[r²SCAN+rVV10] a free-standing (001) film of 6 cation layers cut from tetragonal (P42/nmc) Hf0.5Zr0.5O2, indexed on a 3.6 × 3.6 × 5.2 Å cell, Hf and Zr in alternate planes, at +3% biaxial strain, bare, held to its symmetry (remark: not checked against measurements; keeps its phase only while its symmetry is held): average bond length in cation layer 1 from the surface (averaged over both surfaces) = 2.071 Å, average bond length in cation layer 2 from the surface (averaged over both surfaces) = 2.123 Å, average bond length in cation layer 3 from the surface (averaged over both surfaces) = 2.147 Å
[r²SCAN+rVV10] unsupported 3-cation-layer (001) slab cleaved from ferroelectric o-HfO2 (Pca21), polar c axis, OH⁻ groups added to the positive face and H⁺ ions to the negative face, 1 of each per 26 Å² surface cell (remark: not checked against measurements): mean metal–ligand bond distance ⟨d⟩ in metal layer 1 numbered from the positive polar face = 2.077 Å, mean metal–ligand bond distance ⟨d⟩ in metal layer 2 numbered from the positive polar face = 2.130 Å, mean metal–ligand bond distance ⟨d⟩ in metal layer 3 numbered from the positive polar face = 2.096 Å
[r²SCAN+rVV10] unsupported 6-cation-layer (100) slab cleaved from ferroelectric o-ZrO2 (Pca21), P ∥ c, 2 × (O → 2 F) per face, 26 Å² cell (remark: not checked against measurements): average bond length in cation layer 1 from the surface (averaged over both surfaces) = 2.095 Å, average bond length in cation layer 2 from the surface (averaged over both surfaces) = 2.151 Å, average bond length in cation layer 3 from the surface (averaged over both surfaces) = 2.149 Å